Within r²SCAN+rVV10, wurtzite-type GaN with calcium substituted on 25% and niobium on 12.5% of the cation sites (cell and ions relaxed to zero stress, single Ga30Ca12Nb6N48 SQS cell) is found to have a volume per cation site of 26.33 Å³, a c/a ratio of 1.609 and a mean internal parameter u of 0.3842.
B on Al's site at the As core of the perfect 60° dislocation in Al1 As1 [F-43m] (Burgers vector 1/2⟨110⟩, line along ⟨110⟩, glide plane (111), core structure: glide set, with a 5/7 ring and a single period, one defect per 16.1 Å of line) was studied in HSE06 on r²SCAN geometries (remark: not checked against measurements), where its most stable charge state (at the core, Fermi level at mid-gap) equals 0.00 e, its most stable charge state (in the bulk, Fermi level at mid-gap) equals 0.00 e and its transition level above the bulk valence band (+2/0, at the core) equals 1.01 eV.
The etch step (*O)3SiCl + HF(g) + H2O(g) → (*O)2SiClF + *OH + H2O(g) (HF breaking the Si-O back bond, with H2O as the proton's relay) on α-cristobalite SiO2(101) surface with a coverage of 4.9 Cl/nm² (in-plane cell area of 1.63 nm²) was studied in r²SCAN+rVV10, where its highest occupied level of the slab (after the step, with any gaseous product gone, relative to vacuum) equals -8.39 eV, its lowest unoccupied level of the slab (after the step, with any gaseous product gone, relative to vacuum) equals -1.71 eV and its change in the cell's outward dipole (after the step, with any gaseous product gone, from the surface before the step) equals 0.06 e Å.
Within r2SCAN, an O atom (bonded to 3 Ga; 2.13 Å from the defect) at an O vacancy with two H 4.0 and 5.8 Å away (charge +2; as one H on metal and a hydroxyl; the missing O was bonded to 3 Ga; the metals nearest to the vacant site are Ga at 2.1 Å, Ga at 2.2 Å, Ga at 2.6 Å, Ga at 2.8 Å and Ga at 3.0 Å) in non-crystalline In-Ga oxide of metal composition In:Ga = 1:5 (remark: such values missed their lab check; a learned potential made the glass; includes a lasting rearrangement of the glass) is found to have a quadrupole coupling C_Q of ¹⁷O of 3.80 MHz and a field-gradient asymmetry η of 0.83.
Within r2SCAN, an O atom (bonded to 3 In and 1 Zn; 3.92 Å from the defect) at an O vacancy (charge 0; the missing O was bonded to 2 Ga and 1 Zn; nearest metals Ga at 1.3 Å, Zn at 1.9 Å, Ga at 2.7 Å, Zn at 2.8 Å and In at 3.4 Å) in amorphous mixed oxide of indium, gallium and zinc in the atomic proportions 2:1:2 (remark: not checked against measurements; a learned potential made the glass; includes a lasting rearrangement of the glass; with the core hole its sign may differ) is found to have an initial-state O 1s binding-energy shift (relative to its element's mean in the defect-free film) of -0.21 eV and an initial-state O 1s binding-energy shift (relative to the same atom without the defect) of 0.00 eV.
The recoil ejection of In from the surface of bare In0.5Ga0.5As(110) (kick along the outward normal to the In atom, which has 3 In-As bonds to the surface and lies 0.71 Å below the highest atom, 1.46 nm² cell at 0 K, one trajectory after a recoil of 6.059 eV) was studied in r²SCAN molecular dynamics, where its rise of the In (at 147.81 fs) equals 3.55 Å, its rise of the In (at 179.23 fs) equals 4.09 Å, its rise of the In (at 208.63 fs) equals 4.53 Å and its rise of the In (at 244.63 fs) equals 5.01 Å.
Within r²SCAN molecular dynamics, one impact of a neutral 25 eV Kr atom on pristine (100) facet of TiN (normal incidence, on a line 1.08 Å from N at the top and 1.12 Å from Ti 0.2 Å below the top, slab at 0 K, depth measured down from the highest host atom, negative above it) (remark: one trajectory, not a mean) is found to have a gain in potential energy (at 261.1 fs) of 6.37 eV.
Within CCSD(T)//ωB97X-D3(BJ), the vapor-phase elimination of atomic H from SbH2(NiPr2) to give SbH(NiPr2) (remark: not checked against measurements) is found to have a bond dissociation energy at 0 K of 2.59 eV.
An ordered monolayer of the phosphonic acid C6H7O3P (R-PO(OH)2 → RPO3H* + ½ H2, R = phenyl) on clean θ-TaN(0001) slab terminated in Ta (packing density 3.36 molecules/nm², 1 per supercell) was studied in rev-vdW-DF2 (remark: this kind of calculation missed its lab check; such changes were mostly too negative; a packing that reacted further is lower, so the layer may not last), where its change in work function on coating equals -3.15 eV.
Within PBEsol ΔSCF on r²SCAN+rVV10 geometries, a surface Al atom (bonded to 5 O, and to F of the adsorbate; 0.9 Å below the adsorbate-free surface's top heavy atom) beside intact adsorbed WF6 on pristine surface of amorphous Al2O3 (at a coverage of 0.90/nm²) (remark: its lab check passed, but had no case like this; one small patch, and a learned potential made the glass; partly dissociated, with a bond stretched by over 18%; its calibration, in a metal, may not carry over; at best metastable, as a reacted form is lower) is found to have a core-level Al 2p3/2 binding energy (from the vacuum level of the adsorbate-free surface, calibrated to one measured line) of 80.07 eV.
Within HSE06 on r²SCAN geometries, InSb (F-43m) at a substitutional Te doping level of 9.0×10²⁰ cm⁻³ (Sb-site dopant fraction x = 6.25%) (ordered doping with neutral centers, lattice parameters constrained to undoped r2SCAN+rVV10 values, excluding spin-orbit coupling) (remark: this method missed its lab check) is found to have a computed change in the band gap on doping (between the host-like band edges) of -0.035 eV.
Within HSE06, a W atom occupying a Hf lattice site neighboring a Sr atom occupying a Hf lattice site in m-HfO2 (charge -1, spin 1/2, about C1 symmetry, nucleus: Hf with 7 O at 2.04 to 2.22 Å, 3.39 Å from the atom with the most spin) (remark: hardly checked against measurements for such a metal; the isotropic part lacks core polarization) is found to have an isotropic ¹⁷⁷Hf hyperfine coupling a of 21.3 MHz and an axial ¹⁷⁷Hf hyperfine coupling b (A∥ = a + 2b) of 0.67 MHz.
Within r2SCAN, a Pt atom occupying a Si lattice site in 3C-SiC [F-43m] (total spin moment of 1 μB in the +1 charge state and 2 μB in the 0 charge state) (remark: the spin is unsure; such values missed their lab check) is found to have a relaxation energy (charge +1, from the geometry of charge 0) of 0.25 eV, a Huang Rhys factor (charge +1, from the geometry of charge 0) of 3.9, an effective phonon energy (charge +1, along the +1/0 configuration coordinate) of 54 meV, a relaxation energy (charge 0, from the geometry of charge +1) of 0.26 eV, a Huang Rhys factor (charge 0, from the geometry of charge +1) of 3.9 and an effective phonon energy (charge 0, along the +1/0 configuration coordinate) of 57 meV.
Within rev-vdW-DF2, N loss from HCN* to give CH* and N* on the Si-terminated (10-12) facet of TaSi2 already carrying 7.9 Si adatoms per nm² (A = 1.53 nm²) (remark: this method missed its lab check on clean surfaces' barriers; the surface itself rearranges) is found to have a reverse activation barrier from the separately adsorbed products of 1.95 eV.
Within r2SCAN, a N atom occupying an O lattice site neighboring a Ge atom occupying a Zr lattice site in baddeleyite (ZrO2) (C1-symmetric defect at the 3-fold O site, q = +4) is found to have a bond length N-O (the shortest at the defect) of 1.293 Å and a net spin moment of 1 μB.
The reaction Zr-O + H2 → Zr-H + H-O of one molecule with one Zr-O bond in amorphous-phase Zr2Al2O7 (one representative scissile bond (2.21 Å), attacked Zr centre bound to 7 O, leaving-group O bound to 2 Al and 1 Zr at 97° and 139° to the scissile bond) was studied in transition-state theory on r²SCAN+rVV10 (remark: not checked against measurements; a learned potential made the glass; may be several orders of magnitude too high; the search is unsure in glasses with a metal; rough, as the saddle's unstable mode wasn't resolved; the attacked bond doesn't fully break; a higher saddle may lie on the way; no tunnelling or back reaction), where its log10 of the rate per bond in s⁻¹ (in equilibrium with the gas at 1 bar, 25 °C) equals -37.2.
Within r²SCAN with semicore states, an O atom (bonded to 2 In and 2 Zn at 2.03 to 2.17 Å) in amorphous In-Zn oxide (In:Zn = 1:5) (defect-free, quenched sample 4) (remark: such values missed their lab check; a learned potential made the glass) is found to have a quadrupole coupling C_Q of ¹⁷O of 2.64 MHz.
Within DLPNO-CCSD(T)/CBS//B3LYP-D4 plus ωB97M-V/SMD solvation, the H2O2-induced oxidation in water of the In–P linkage in an In(OH)2(H2O)–PH2 cluster representing InP (etchant conc. 1 M, multistep oxidation, 0 extra explicit H2O) (remark: this method missed its lab check; includes the metal's uptake of water; the metal may hold too few waters) is found to have a Gibbs energy of the product complex relative to the separated reactants (25 °C) of -330.5 kJ/mol.
Within PBEsol, lateral Si diffusion within the coincidence-lattice interface of Cu(111) on N-terminated TiN(111) (4:3 surface unit cells, twist angle 30°, in-plane strain in TiN of -2.4% and -2.4%) (remark: the same calculation in r2SCAN missed its lab check; an idealized interface) is found to have a migration barrier of the pair of substitutional Si and a vacancy on Cu sites (along [-101]) of 0.78 eV and a migration barrier of the pair of substitutional Si and a vacancy on Cu sites (along [1-21]) of 0.78 eV.
Within harmonic transition-state theory on optB88-vdW//rev-vdW-DF2, breakdown of Ni(CH3)Cl already adsorbed on nickel (111) into NiCl* and CH3* (remark: the same calculation in rev-vdW-DF2 missed its lab check on barriers) is found to have a log10 of the forward rate constant in s⁻¹ (200 °C) of 8.0, a log10 of the forward rate constant in s⁻¹ (300 °C) of 8.8, a log10 of the forward rate constant in s⁻¹ (400 °C) of 9.4 and a log10 of the backward rate constant in s⁻¹ (300 °C, per site at unit coverages) of 10.6.
boron in place of an ruthenium atom in amorphous Ru70Ta30 (arithmetic mean over sites) was studied in PBEsol on r²SCAN geometries (remark: not checked against measurements; a learned potential made the glass; sites were chosen for an easy hop of the host's atom), where its barrier to hop into a neighbouring Ru vacancy equals 0.60 eV.
Within harmonic transition-state theory on optB88-vdW//rev-vdW-DF2, the reaction BH2OC(CH3)(CHC(CH3)(O))* → BHOC(CH3)(CHC(CH3)(O))* + H* on Mo(321) (remark: the same calculation in rev-vdW-DF2 missed its lab check on barriers; a lower, chelated state may have been missed) is found to have a log10 of the forward rate constant in s⁻¹ (200 °C) of 11.5, a log10 of the forward rate constant in s⁻¹ (300 °C) of 11.8 and a log10 of the forward rate constant in s⁻¹ (400 °C) of 12.0.
Within rev-vdW-DF2 on r²SCAN+rVV10 geometries, the reaction Si-Si + CH3OH → Si-OCH3 + H-Si of one molecule with one Si-Si bond in amorphous Si:H at 10 at.% H concentration (cell composition H12Si108) (at one 2.43 Å bond picked for a low product, with the attacked Si bonded to 4 Si, and the leaving Si to 4 Si at angles of 62°, 91° and 119° to the bond) (remark: barely checked against measurements; a learned potential made the glass; other bonds change too; some cells of the glass have a lower form; probably about 0.2 eV too low, to judge by coupled cluster on molecules; a higher saddle may lie on the way) is found to have a transition-state energy (relative to the free gas and the empty glass) of 1.64 eV.
A missing Y atom neighboring a N atom occupying an O lattice site in cubic Y2O3 [Ia-3] (charge +4, C1 symmetry, local vibrational mode: the 2nd highest of 6) was studied in r2SCAN (remark: its lab check passed, but had no case like this), where its harmonic wavenumber equals 1356 cm-1 and its harmonic wavenumber (¹⁵N in place of ¹⁴N at the defect's N) equals 1324 cm-1.